4H-SiC (P63mc), interstitial Rh, 4H polytype, charge 0, spin 1/2, about C1 symmetry, nucleus: Rh with 4 C at 1.96 to 2.21 Å and 6 Si at 2.14 to 2.57 Å, part of the defect, 1.96 Å from the atom with the most spin
functional: DD-PBE0 on HSE06 geometries
∫(ρ↑ − ρ↓) dV over the atom's Voronoi cell: 0.248 electrons

monolayer of WS2, one impact of a neutral 25 eV H atom, incident along the normal, on a line that passes 0.49 Å from S at the top and 1.42 Å from W 1.6 Å below the top, slab at 0 K, depths below the host's highest atom, negative above it
functional: r²SCAN molecular dynamics
remark: the pseudopotentials make the closest collision's repulsion too low; one trajectory, not a mean
projectile nearest-neighbour distance after 6.1 fs: 1.28 Å
projectile nearest-neighbour distance after 7.4 fs: 0.68 Å
projectile nearest-neighbour distance after 12.5 fs: 1.26 Å
projectile nearest-neighbour distance after 19.3 fs: 1.50 Å
projectile nearest-neighbour distance after 26.6 fs: 2.15 Å
projectile nearest-neighbour distance after 32.6 fs: 3.10 Å

Cu (copper) (Fm-3m), ordered alloy with Li substituting for 1 of 16 Cu atoms, neutral Cu15Li cell of symmetry Im-3m, in tension along [110], other stresses relaxed
functional: DFT-r2SCAN
volume change at 8.8% tensile strain: 1.6 %
volume change at 10% tensile strain: 1.5 %

electron-impact fragmentation of Cr(CO)5(PH3) gas into the anion Cr(CO)4(PH3)⁻ and the cation CO⁺
functional: PBE0-D3(BJ)//ωB97X-D3(BJ)
remark: not checked against measurements
thermodynamic threshold (T = 0 K): 14.12 eV

α-alumina (R-3c), defect pair of Ge substituting for Al and a native O interstitial, charge 0, spin 1/2, about C1 symmetry, nucleus: O with 3 Al at 1.83 to 2.03 Å and 1 Ge at 1.88 Å, 3.89 Å from the atom with the most spin
functional: PBEsol on HSE06 geometries
remark: this charge is never the stable one; the sign means little, as η is near 1
¹⁷O quadrupolar coupling constant CQ: -3.42 MHz

beta-silicon nitride, defect pair of Al substituting for Si and a vacancy on the N sublattice, on the N site with 3 Si neighbours at a mean 1.73 Å, net spin 1 μB at charge +1 and 0 μB at charge 0
functional: HISS
remark: one charge is never the lowest (negative U); such values missed their lab check
energy released on relaxing charge state +1 from the equilibrium geometry of charge state 0 to its own: 1.51 eV
mean number of phonons emitted (Huang–Rhys factor) on relaxing in charge state +1 from the charge 0 geometry: 44
effective vibrational energy ħΩ of the charge +1 state along the +1/0 configuration coordinate: 31 meV
energy released on relaxing charge state 0 from the equilibrium geometry of charge state +1 to its own: 1.88 eV
mean number of phonons emitted (Huang–Rhys factor) on relaxing in charge state 0 from the charge +1 geometry: 41
effective vibrational energy ħΩ of the charge 0 state along the +1/0 configuration coordinate: 43 meV

Al (aluminum) (Fm-3m), Ti_Al + B_i defect complex, 108-site supercell, 4.46 Å apart, sharing 1 host neighbour, B beside 6 Al
functional: RPBE on rescaled r²SCAN geometries
remark: not checked against measurements; the interaction reaches far, so further shells and periodic images may matter; may not be converged with the k-mesh
pair binding energy (positive when binding is favorable): 0.093 eV

[Ce(SO4)(OH)(H2O)7]+ in water, tricapped trigonal prismatic, singlet, ligand bound by 1 sulfuryl O; ligand, in any protonation state: sulfate
functional: ωB97M-V/SMD//B3LYP-D4 with no outer waters
intrinsic atomic orbital (IAO) charge of the Ce atom: 1.37 e
IAO fragment charge of the SO4 ligand: -1.37 e
mean q_IAO per H₂O ligand: 0.17 e
IAO fragment charge of the hydroxido ligand: -0.21 e
net atomic charge of the most positive H from IAO population analysis: 0.434 e

free-standing (101)-oriented anatase TiO2 film (I41/amd, 6 cation layers thick), 2×1 cell, bare, doped with 2 Al for Ti and 1 O vacancy per 39 Å² cell, dopants in the outermost cation layer
functional: r²SCAN on r²SCAN+rVV10 geometries
remark: not checked against measurements
solution energy (taking up corundum and giving off rutile TiO2): 0.756 eV per Al
doping-induced change in the vacuum level difference (dopant-side surface minus opposite surface): -0.51 eV

anatase titanium dioxide (I41/amd), defect pair of Mg substituting for Ti and N substituting for O, charge 0, spin 1/2, about Cs symmetry, nucleus: N with 1 O at 1.36 Å and 2 Ti at 1.95 to 2.02 Å, part of the defect and with the most spin
functional: PBEsol on HSE06 geometries
a_iso(¹⁴N): 13.7 MHz
axial part b of the ¹⁴N hyperfine interaction (A∥ = a_iso + 2b): 30.9 MHz
∫(ρ↑ − ρ↓) dV over the atom's Voronoi cell: 0.598 electrons

R3m InGaZnO4 with S substituted for 1.56% of the O atoms (7.7×10²⁰ cm⁻³), crystal with Ga and Zn in separate layers, periodic array of neutral dopants, site beside 1 Ga and 3 Zn, at the undoped r2SCAN lattice, site symmetry 3m, no spin-orbit coupling
functional: DFT-r2SCAN
remark: not checked against measurements; another form is close in energy, and other methods may prefer it
doping-induced valence band edge shift (aligned at the host cores): 0.205 eV
VBM spectral weight: 50 %
S character at the top of the valence band: 21 %
doping-induced conduction band edge shift (aligned at the host cores): 0.052 eV
retained spectral weight at the conduction band minimum (CBM): 99 %
S contribution to the conduction band minimum: 0.7 %

thermal ALD of HfN on Hf/N-terminated HfN(100) from Hf(N(CH3)2)3Cp, then NH3, doses: 10 Pa for 2 s then 100 Pa for 10 s, with 5 s purges
functional: a mean-field microkinetic model on optB88-vdW//rev-vdW-DF2 (worse than guessing on published processes)
remark: this model missed its lab check; the model lacks some of a nitride's states, so a lack of growth may be false; growth from the precursor alone may be false; the model has no sink for the precursor's carbon, so any that stays limits growth; saturation is unsure, as dense layers rebuild the surface; no growth of HfN, with solid C favoured; that may be false, as this functional puts deposition too far uphill
net growth per cycle (GPC) of Hf at 200 °C: 0.00 atoms/nm²
net growth per cycle (GPC) of N at 200 °C: 0.0064 atoms/nm²
net growth per cycle (GPC) of Hf at 300 °C: 0.015 atoms/nm²
net growth per cycle (GPC) of N at 300 °C: 0.021 atoms/nm²

amorphous HfO2 bearing 6.7 fluorine atoms per square nanometer, surface Hf atom (bonded to 3 O and 3 F, and to F of the adsorbate; 2.7 Å below the adsorbate-free surface's top heavy atom) beside intact adsorbed HF, coverage 0.84 per nm²
functional: r²SCAN+rVV10
remark: one small patch, and a learned potential made the glass; the surface is metastable, as it has a lower form; at best metastable, as a reacted form is lower; a bond of the surface opens
length of the shortest hafnium–oxygen bond: 1.97 Å
length of the longest hafnium–oxygen bond: 2.05 Å
length of the shortest hafnium–fluorine bond: 2.19 Å
length of the longest hafnium–fluorine bond: 2.21 Å
Hf–F bond length to the adsorbate: 2.18 Å

non-crystalline Ga-Zn oxide of metal composition Ga:Zn = 1:1, Ga atom (bonded to 4 O and 1 H; to 4 O without the defect; 1.76 Å from the defect) at interstitial H (charge -1; as H on metal; nearest metals Zn at 1.7 Å, Ga at 1.8 Å, Zn at 2.6 Å, Ga at 2.7 Å and Zn at 2.7 Å)
functional: DFT-r2SCAN
remark: not checked against measurements; a learned potential made the glass; usually not the lowest form at this charge; without the cell's charged background, about 0.2 eV higher per unit of positive charge; with the core hole its sign may differ
ΔEB(Ga 1s, initial state) with respect to the pristine-film Ga average: 0.21 eV
Ga 1s binding energy shift in the initial-state approximation, relative to the same atom without the defect: -0.48 eV

gas-phase dissociative ionization e⁻ + SiF3(NMe2) → SiF3 + NMe2⁺ (rearranged) + 2 e⁻
functional: B2GP-PLYP-D3(BJ)//ωB97X-D3(BJ)
remark: not checked against measurements
thermodynamic threshold (T = 0 K): 10.23 eV

zinc blende aluminum arsenide (F-43m), defect pair of an interstitial H atom and an interstitial H atom, charge 0, nearly D2d symmetry, local vibrational mode: the 2nd highest of 3, mainly a rattling of the whole H2 molecule, 2-fold degenerate
functional: DFT-r2SCAN
mode kinetic energy fraction on the second of the defect's two H atoms: 0.49
fraction of the mode's kinetic energy on one of the two H atoms of the defect: 0.49

ordered Hf0.5Zr0.5O2 (Pc), defect pair of Ta substituting for Hf and a vacancy on the O sublattice, polar orthorhombic phase, Hf and Zr in alternate (001) planes, charge -2, spin 1/2, on the O site with 1 Hf and 2 Zr at a mean 2.11 Å, about C1 symmetry, nucleus: Zr with 6 O at 2.03 to 2.31 Å, 3.06 Å from the atom with the most spin
functional: DFT-HSE06
remark: hardly checked against measurements for such a metal; the isotropic part is numerically unsure by about 3 MHz; the isotropic part lacks core polarization
⁹¹Zr isotropic hyperfine coupling constant: -22.2 MHz

amorphous Ta2O5 with a surface OH density of 4.7 nm⁻², C atom (in C8H20N2OTa; bonded to 3 H and C; C-C 1.52 Å) of the adsorbed product of the step O-Ta(NtBu)(NEt2)2* + H2O → O-Ta(NtBu)(NEt2)(OH)* + HNEt2 (earlier: Ta(NtBu)(NEt2)3 binds at O-H and loses NEt2 as HNEt2), coverage 0.79 per nm²
functional: HSE06 ΔSCF on r²SCAN+rVV10 geometries
remark: not checked against measurements; one small patch, and a learned potential made the glass; the surface is metastable, as it has a lower form; the product may have lower forms
core-level C 1s binding-energy shift (relative to C bonded to 3 H and C in gaseous Ta(NtBu)(NEt2)3, C-C 1.53 Å): 0.05 eV

non-crystalline Ga-Zn oxide of metal composition Ga:Zn = 2:1, O atom (bonded to 2 Ga and 1 Zn at 1.82 to 2.03 Å) (the higher in coupling of 2 such), defect-free, quenched sample 3
functional: HSE06 on r²SCAN geometries
remark: such values missed their lab check; a learned potential made the glass
¹⁷O quadrupole coupling C_Q (eQV_zz/h): 5.86 MHz

the aqueous cleavage of the Ge-Si bond of GeH2-Si on an edge of a ten-atom cage cut from silicon and capped with H, as on a (100) face, with Si elsewhere (a cluster model of SiGe) by F⁻, 3 further explicit waters, etchant at 1 mol/L, an alternative to the lowest path found, direct path with no adduct
functional: ωB97M-V/SMD//B3LYP-D4
remark: this method missed its lab check; rough, as a constrained structure stands in for a saddle; ωB97M-V's barriers for Ge and SiGe are far above those from measured etch rates
largest free energy barrier at 25 °C measured from the reactants or any preceding minimum: 156.7 kJ/mol

(110)-oriented rutile SnO2 with a bare surface, reaction Sn(CF3COO)4* + 4 H* (on O) → Sn vacancy holding 4 H + Sn(CF3COO)4(g) at a top Sn atom (originally bonded to 5 O), 1.29 nm² cell
functional: RPBE//r²SCAN+rVV10
remark: not checked against measurements; a state may be metastable; crowded by its periodic images; sensitive to the slab's thickness
etch product desorption energy: 0.21 eV

HF2⁻ attack on a SiH2(GeH3)-OH cluster representing SiGe with Si–O bond rupture in aqueous medium, 3 further explicit waters, etchant at 1 mol/L, associative path
functional: DLPNO-CCSD(T)/CBS//B3LYP-D4 plus ωB97M-V/SMD solvation
remark: this method missed its lab check
Gibbs free energy of association of the separated reactants into the reactant complex at 25 °C: 24.1 kJ/mol
ΔG of the first intermediate (adduct) vs. separated reactants at 25 °C: 34.8 kJ/mol
G_rel of the 2nd TS (2 H transfers, T = 25 °C, zero at isolated reactants): 50.3 kJ/mol
second-intermediate free energy referenced to the free reactants (adduct, 25 °C): 20.9 kJ/mol
ΔG(separated reactants → product complex) at 25 °C: -5.9 kJ/mol

amorphous InGaZnO4, O atom (bonded to 3 In and 1 Zn; 2.83 Å from the defect) at an O vacancy holding one H (charge -1; as H on metal; the missing O was bonded to 2 In and 2 Zn; nearest metals Zn at 1.8 Å, Zn at 2.0 Å, In at 2.1 Å, In at 2.6 Å and Zn at 3.8 Å)
functional: HSE06 on r²SCAN geometries
remark: such values missed their lab check; a learned potential made the glass; it may ionize in a larger cell; metals trap two of the electrons, and in HSE06 such forms are almost never as stable as charge +1; the sign means little, as η is near 1
¹⁷O quadrupole coupling C_Q (eQV_zz/h): -2.47 MHz

α-cristobalite SiO2(101) with 4.9 single silanols per nm², band of the umbrella of CH3 bonded to C (mixed with the wag of CH2 bonded to C and O; 2 modes per cell) at the reacting site after the step O-H* + SiMe3(OEt) → O-SiMe2(OEt)* + CH4, 1.6 nm² cell
functional: DFT-PBEsol
remark: not checked against measurements; the product may have lower forms; rough, from few k-points
integrated IR absorption intensity per cell, summed over both in-plane polarisations: 24 km/mol